Computed values

Q: What does G0W0@ωB97X-D3(BJ)//ωB97X-D3(BJ) give for gaseous LaCl2(NiPr2) (name: dichloro(diisopropylamido)lanthanum) (remark: not checked against measurements)?
A: The binding energy of occupied level 7, counted from the highest, with levels of like energy grouped is 12.2 eV, the binding energy of occupied level 8, counted from the highest, with levels of like energy grouped is 12.6 eV, the binding energy of occupied level 9, counted from the highest, with levels of like energy grouped is 13.1 eV, the binding energy of occupied level 10, counted from the highest, with levels of like energy grouped is 13.3 eV, the binding energy of occupied level 11, counted from the highest, with levels of like energy grouped is 14.3 eV and the binding energy of occupied level 12, counted from the highest, with levels of like energy grouped is 15.1 eV.

Task: estimate the G0W0@ωB97X-D3(BJ)//ωB97X-D3(BJ) result for gaseous AsBr3 (name: arsenic tribromide) (remark: not checked against measurements).
Answer: binding energy of occupied level 7, counted from the highest, with levels of like energy grouped 24.4 eV and binding energy of occupied level 8, counted from the highest, with levels of like energy grouped 25.7 eV

Q: What does G0W0@ωB97X-D3(BJ)//ωB97X-D3(BJ) give for gaseous MoHCl2 (name: dichlorohydridomolybdenum) (remark: not checked against measurements)?
A: The binding energy of occupied level 7, counted from the highest, with levels of like energy grouped is 12.6 eV, the binding energy of occupied level 8, counted from the highest, with levels of like energy grouped is 12.6 eV, the binding energy of occupied level 9, counted from the highest, with levels of like energy grouped is 13.1 eV, the binding energy of occupied level 10, counted from the highest, with levels of like energy grouped is 13.4 eV, the binding energy of occupied level 11, counted from the highest, with levels of like energy grouped is 13.7 eV and the binding energy of occupied level 12, counted from the highest, with levels of like energy grouped is 14.0 eV.

Q: What does G0W0@ωB97X-D3(BJ)//ωB97X-D3(BJ) give for gaseous CuCl(NH2) (name: amidochlorocopper) (remark: not checked against measurements)?
A: The binding energy of occupied level 7, counted from the highest, with levels of like energy grouped is 11.7 eV, the binding energy of occupied level 8, counted from the highest, with levels of like energy grouped is 11.9 eV, the binding energy of occupied level 9, counted from the highest, with levels of like energy grouped is 11.9 eV, the binding energy of occupied level 10, counted from the highest, with levels of like energy grouped is 12.1 eV, the binding energy of occupied level 11, counted from the highest, with levels of like energy grouped is 12.2 eV and the binding energy of occupied level 12, counted from the highest, with levels of like energy grouped is 12.3 eV.

Q: What does G0W0@ωB97X-D3(BJ)//ωB97X-D3(BJ) give for gaseous Ta(OMe)2 (name: dimethoxotantalum) (remark: not checked against measurements; a ground state's spin is unsure)?
A: The binding energy of occupied level 7, counted from the highest, with levels of like energy grouped is 15.8 eV, the binding energy of occupied level 8, counted from the highest, with levels of like energy grouped is 16.8 eV, the binding energy of occupied level 9, counted from the highest, with levels of like energy grouped is 22.1 eV, the binding energy of occupied level 10, counted from the highest, with levels of like energy grouped is 22.7 eV, the binding energy of occupied level 11, counted from the highest, with levels of like energy grouped is 30.2 eV and the binding energy of occupied level 12, counted from the highest, with levels of like energy grouped is 30.9 eV.

Task: estimate the G0W0@ωB97X-D3(BJ)//ωB97X-D3(BJ) result for gaseous SiCl2(AsH3) (name: (arsine)dichlorosilicon).
Answer: binding energy of occupied level 7, counted from the highest, with levels of like energy grouped 13.2 eV, binding energy of occupied level 8, counted from the highest, with levels of like energy grouped 14.6 eV and binding energy of occupied level 9, counted from the highest, with levels of like energy grouped 16.4 eV

Task: estimate the G0W0@ωB97X-D3(BJ)//ωB97X-D3(BJ) result for gaseous IrFCl (name: chlorofluoroiridium) (remark: not checked against measurements).
Answer: binding energy of occupied level 7, counted from the highest, with levels of like energy grouped 13.2 eV, binding energy of occupied level 8, counted from the highest, with levels of like energy grouped 13.8 eV, binding energy of occupied level 9, counted from the highest, with levels of like energy grouped 13.9 eV, binding energy of occupied level 10, counted from the highest, with levels of like energy grouped 14.6 eV, binding energy of occupied level 11, counted from the highest, with levels of like energy grouped 15.9 eV and binding energy of occupied level 12, counted from the highest, with levels of like energy grouped 16.6 eV

Q: What does G0W0@ωB97X-D3(BJ)//ωB97X-D3(BJ) give for gaseous VI (name: vanadium monoiodide) (remark: not checked against measurements)?
A: The binding energy of occupied level 7, counted from the highest, with levels of like energy grouped is 10.1 eV and the binding energy of occupied level 8, counted from the highest, with levels of like energy grouped is 19.6 eV.